First-principles data

- monoclinic Li₄Ag₄Se₃S (Cm): HSE06 (remark: doubtful: it includes the strain energy of another functional's geometry) mixing enthalpy with respect to Pmn21 LiAgS and Pmn21 LiAgSe 1.750 meV atom⁻¹